DFT results

formula; system; functional; remark; work function [eV]
BiSbSeTe2; Sn incorporated on the Bi sublattice (Sn_Bi) in a sheet, on 1 of 4 sublattice sites; PBE+rVV10L; doubtful; 4.93